AlN (aluminum nitride), B_Al-Va_N complex, charge +1, Cs symmetry, local vibrational mode: the 2nd highest of 2; r²SCAN (remark: may lie within the host's longitudinal optical band); ¹¹B→¹⁰B isotope shift of the harmonic frequency for the defect's B atom 27.6 cm⁻¹
Al(N(CH3)2)Br2* on D0₂₃-ZrAl3(110) (Al-terminated); rev-vdW-DF2 (remark: this method missed its lab check); E_ads (negative if bound) -2.77 eV; reaction energy of formation from solid aluminum and the gases HBr, CH4, NH3 and H2 -3.29 eV
stepped Rh(211) with one Rh atom at a depth of 0.7 Å replaced by Sc; rev-vdW-DF2; height h of Sc above the top atoms of the bare surface -0.39 Å; off-site displacement of Sc 0.33 Å; nearest Sc–Rh separation 2.66 Å; atoms-in-molecules (AIM) charge of scandium 1.47 e; maximum relaxation distance of any host atom 0.05 Å
isolated Pd adatom on monolayer-H-covered diamond(111), one H bonded to each top C atom; GGA-PBEsol (remark: the same calculation in r2SCAN+rVV10 missed its lab check on barriers); lowest-barrier direction's hop activation energy 0.063 eV
TiN (titanium mononitride) [Fm-3m, No. 225], ordered alloy formed by replacing 1 out of every 8 Ti atoms with Sc, neutral Ti7ScN8 cell of symmetry Fm-3m, in tension along [100], other stresses relaxed; r²SCAN; lateral strain ε_lat parallel to [010] at 15% axial extension -2.1 %; lateral strain ε_lat parallel to [010] at 17.5% axial extension -2.4 %; lateral strain ε_lat parallel to [010] at 20% axial extension -2.7 %
additional F atom in a-Ta50Si20N30, mean over cells, without zero-point energy; RPBE on rescaled r²SCAN geometries (remark: not checked against measurements; a most stable site has a host atom moved to another place, and a lower one may have been missed; the glass itself settled at a site, which makes this unsure; for H in metallic glasses such barriers are mostly above the measured ones; a learned potential made the glass); diffusion energy barrier 2.34 eV
decomposition SiI2N(CH3)2* → N(CH3)2* + SiI2* on Si/Ti-terminated C54-structured TiSi2(131) (axes a < b < c); RPBE//rev-vdW-DF2 (remark: an adsorbate has partly split; further bonds break past the saddle); activation energy from the adsorbed reactant 0.52 eV
ZrN (zirconium mononitride) [Fm-3m, No. 225], in tension along [110], other stresses relaxed; r²SCAN (remark: past the first instability in r2SCAN); energy relative to the unstrained structure at 37.5% tensile strain 906.1 meV per atom; energy relative to the unstrained structure at 40% tensile strain 982.3 meV per atom; energy relative to the unstrained structure at 42.5% tensile strain 1057.9 meV per atom; energy relative to the unstrained structure at 45% tensile strain 1132.2 meV per atom
TMS-functionalized SiO2(101) (α-cristobalite, 2.4 OTMS and 2.4 OH per nm²), band of the symmetric Si-C stretch of CH3 bonded to Si (mixed with the symmetric Si-O stretch of O bonded to two Si; 4 modes per cell), 1.6 nm² cell; GGA-PBEsol (remark: not checked against measurements; one of several forms of this termination; less sure, as it couples to atoms that were held; rough, from few k-points); in-plane infrared intensity I_x + I_y per cell 15 km/mol
Ga3AlP4 [P-43m, No. 215], Au_Al, an ordered alloy; HSE; distance between Au and its nearest neighbor P in the +1 charge state 2.36 Å; Δr(Au) from the lattice site, q = +1 0.19 Å; distance between Au and its nearest neighbor P in the -2 charge state 2.40 Å; Δr(Au) from the lattice site, q = -2 0.01 Å
NbC (niobium monocarbide) [Fm-3m, No. 225], Sn diffusing by the vacancy mechanism, on C's site, paired with a vacancy of C; r²SCAN (remark: this method missed its lab check); activation energy of diffusion at a fixed vacancy concentration 2.84 eV
polar orthorhombic (space group No. 29) ZrO2 with Mg on 3.12% of cation sites, compensating V_O on 1.56% and uncompensated V_O on 3.12% of O sites, stress-free, one quasi-random Zr31MgO61 cell; r²SCAN+rVV10 (remark: not checked against measurements); arithmetic mean of the Voigt and Reuss bulk moduli 198 GPa; Hill shear modulus, G_H 96 GPa
monoclinic hafnia, Y_Hf-F_i complex, in its lowest form at each charge; HSE (remark: not checked against measurements); lowest principal value of the force dipole tensor at defect charge q = -2, Fermi level at the top of the valence band (positive when it dilates the crystal) 9.5 eV; middle of the three eigenvalues of the elastic dipole P, charge state q = -2, Fermi level pinned at the VBM, P > 0 for expansion 11.0 eV; highest principal component of the elastic dipole tensor, P_max (charge state -2, Fermi level at the valence band maximum, positive for expansion of the host) 17.8 eV
layered hexagonal (held flat) AlN with Zr on 6.25% of the cation sites and compensating vacancies on 2.08% of the cation sites, clamped to the wurtzite phase's (0001) plane at -3% biaxial strain, one quasi-random Al44Zr3N48 cell; r²SCAN (remark: not checked against measurements); lattice constant a 3.058 Å; lattice parameter c 4.690 Å
Ru (ruthenium metal) [P63/mmc, No. 194], decohesion at a (0001) layer of cobalt atoms substituting for ruthenium, 3.95 Co per nm² or 1 per 4 primitive cells of the plane, neutral cell, cut between atomic planes 2.13 Å apart; r²SCAN; energy per unit area to pull the two half-crystals rigidly apart by 0.25 Å 0.456 J/m^2; energy per unit area to pull the two half-crystals rigidly apart by 0.45 Å 1.151 J/m^2; energy per unit area to pull the two half-crystals rigidly apart by 0.53 Å 1.448 J/m^2; energy per unit area to pull the two half-crystals rigidly apart by 0.65 Å 1.893 J/m^2; energy per unit area to pull the two half-crystals rigidly apart by 0.9 Å 2.763 J/m^2; energy per unit area to pull the two half-crystals rigidly apart by 1.4 Å 4.063 J/m^2
β-Si3N4(0001) bearing 6.0 NH2/nm² and 6.0 NH/nm², then modified with 1.3 added HF/nm², recoil ejection of HF from the surface, kick along the outward normal to the group HF as a whole, which has no covalent bonds to the surface and whose F lies 0.94 Å below the highest atom, 1.50 nm² cell at 0 K; PBEsol on r²SCAN geometries (remark: not checked against measurements); energy to remove a neutral HF fragment to infinity without any relaxation 1.54 eV
LiTaO3 (lithium tantalate) [R3c, No. 161], LiNbO3-type structure, in biaxial tension in (0001), equal strains in the plane, free along its normal; r²SCAN (remark: the structure may change to another form before the highest stress; past the first instability in r2SCAN); d(Li–O) of the most stretched bond at biaxial strain ε = 23% 3.204 Å; d(Li–O) of the most stretched bond at biaxial strain ε = 23.5% 3.208 Å; d(Li–O) of the most stretched bond at biaxial strain ε = 24% 3.196 Å
the gas-phase silylation WH2Cp2 + SiHCl3 → WH(SiCl3)Cp2 + H2; ωB97X-D3(BJ); ΔS_r(T = 298 K, P = 1 bar) -54.5 J/(mol K); ΔZPE of reaction -12.7 kJ/mol
4H-silicon carbide, O_C-Sc_Si complex, on the hexagonal site of C and the quasi-cubic site of Si, net spin 0 μB at charge +1 and 1 μB at charge 0; r²SCAN (remark: from an extrapolated curve; such barriers missed their lab check, and real ones can be far lower); classical electron-capture energy barrier from the crossing of the configuration-coordinate curves, initial charge +1 0.04 eV; Marcus activation energy for electron capture by the defect in charge state +1 0.04 eV; Marcus barrier for hole capture in charge state 0 0.34 eV
Si(100)-(2×1), with one H on each dimer atom, band of the umbrella of CH3 bonded to N (2 modes per cell) at the reacting site after the step Si-H* + Mo(NtBu)2(NMe2)2 → Si-Mo(NtBu)2(NMe2)* + HNMe2, 1.2 nm² cell; r²SCAN+rVV10 (remark: the product may have lower forms); harmonic wavenumber of the lowest mode in the band 1415 cm⁻¹; harmonic wave number of the uppermost mode in the band 1440 cm⁻¹
solid Bi(iPr)3, molecular crystal, space group Pc, 2 formula units per primitive cell; r²SCAN+rVV10//rev-vdW-DF2 (remark: the same calculation in rev-vdW-DF2 missed its lab check on differences between like compounds); heat of sublimation at 298 K 82.1 kJ/mol
clean GaN(10-10) surface, W atom (bonded to 6 F, and to N of the surface) of intact adsorbed WF6, coverage 1.01 per nm²; r²SCAN+rVV10 (remark: partly dissociated, with a bond stretched by over 18%); minimum W–F bond length 1.84 Å; longest W-F bond distance 2.17 Å; adsorbate–surface W–N bond length 1.93 Å; Δz above the uppermost heavy atom of the adsorbate-free surface 2.0 Å
Zn4SeS3 [P-43m], interstitial O, an ordered alloy; r²SCAN; Q_Bader(O), q = +1 -1.21 e; Q_Bader(O), q = 0 -1.20 e; Q_Bader(O), q = -2 -1.29 e
initially clean Mo(110) with 4.8 F atoms added per nm², recoil ejection of MoF from the surface, kick along the outward normal to the group MoF as a whole with ligands that it shared with its neighbours, which has 10 Mo-Mo, 1 Mo-F and 2 F-Mo bonds to the surface and whose Mo lies 1.37 Å below the highest atom, 0.84 nm² cell at 0 K, one trajectory after a recoil of 9.81 eV; r²SCAN molecular dynamics; magnetization integrated over the atomic spheres of the MoF at 14.33 fs 0.00 Bohr magnetons; magnetization integrated over the atomic spheres of the MoF at 29.41 fs 2.16 Bohr magnetons; magnetization integrated over the atomic spheres of the MoF at 46.13 fs 2.94 Bohr magnetons; magnetization integrated over the atomic spheres of the MoF at 63.99 fs 3.40 Bohr magnetons; magnetization integrated over the atomic spheres of the MoF at 86.7 fs 3.73 Bohr magnetons; magnetization integrated over the atomic spheres of the MoF at 112.85 fs 3.61 Bohr magnetons
F diffusion within the Σ5 symmetric tilt grain boundary with (210) boundary plane and [001] tilt axis in fcc Ir; RPBE (remark: the same calculation in r2SCAN missed its lab check); migration barrier of the F_Ir–V_Ir complex in the [001] direction 1.68 eV; migration barrier of the F_Ir–V_Ir complex in the [1-20] direction 1.99 eV; F interstitial migration barrier along [001] 0.95 eV; F interstitial migration barrier along [1-20] 1.07 eV
zinc-blende GaP [F-43m], vacancy of P, net spin 1 μB at charge +2 and 0 μB at charge +1; r²SCAN (remark: one charge is never the lowest (negative U); one charge would lose its carrier to a band; from an extrapolated curve; such values missed their lab check); reorganization energy in charge state +2, from the optimized geometry of charge state +1 0.57 eV; mean number of phonons emitted (Huang–Rhys factor) on relaxing in charge state +2 from the charge +1 geometry 53
gas-phase dissociation La(SiMe3)Cl2 → LaCl2 + SiMe3; B2GP-PLYP-D3(BJ)//ωB97X-D3(BJ) (remark: not checked against measurements); bond dissociation energy at 0 K 2.37 eV
the reaction Al(CH2CHCH2)(CH3)2* → Al(CH3)2* + CH2CHCH2* on Al-terminated NiAl(100); harmonic transition-state theory on RPBE//rev-vdW-DF2 (remark: no saddle was found on the path; further bonds break past the saddle); lg(k_fwd/s⁻¹) at 200 °C 12.6; lg(k_fwd/s⁻¹) at 300 °C 12.9; lg(k_fwd/s⁻¹) at 400 °C 13.1; log10 of the reverse rate constant in s⁻¹ at 300 °C, per site at unit coverages 5.6; log10 of the reactive sticking probability at 300 °C 0.0
pristine (101) facet of anatase TiO2, etch step SF4(g) → F (on 1 Ti) + SF3 (on 1 O) (SF4 breaking its S-F bond), 1.16 nm² cell; rev-vdW-DF2//r²SCAN+rVV10 (remark: not checked against measurements; the adsorbed state has already changed a bond); E_ads of the reactant (negative if bound) -0.95 eV
amorphous Ga-Zn-O with Ga:Zn = 1:2, O atom (bonded to 1 Ga and 2 Zn; 2.96 Å from the defect) at interstitial H (charge -1; as a hydroxyl; nearest metals Zn at 2.5 Å, Zn at 2.6 Å, Ga at 2.7 Å, Zn at 2.7 Å and Ga at 2.7 Å); r²SCAN (remark: not checked against measurements; a learned potential made the glass; metals trap two of the electrons, and in HSE06 such forms are almost never as stable as charge +1; includes a lasting rearrangement of the glass; without the cell's charged background, about 0.2 eV higher per unit of positive charge; with the core hole its sign may differ); initial-state O 1s binding energy relative to the average for oxygen in the defect-free film -0.16 eV; defect-induced initial-state shift in the O 1s binding energy of the same atom -0.14 eV
gas-phase dissociative electron attachment e⁻ + Hf(NHMe)(NMe2)3 → Hf(NHMe)(NMe2)2⁻ + NMe2; ωB97M-V//ωB97X-D3(BJ) (remark: not checked against measurements); reaction threshold energy from thermochemistry at 0 K 3.95 eV
cleavage of SiH4* into SiH3* and H* on CoSi(100) with Co/Si termination and 1.9 preadsorbed EtCp per nm², 1.56 nm² cell; r²SCAN+rVV10//rev-vdW-DF2 (remark: the same calculation in rev-vdW-DF2 missed its lab check on clean surfaces' barriers; the saddle has no imaginary mode on a rigid slab; the saddle is mainly another motion than the bond's breaking; the slab's lower magnetic state isn't used; the clean surface's value is doubtful; the clean surface's cell may differ in width); change in apparent activation energy relative to the clean surface, both measured from the gas phase -0.10 eV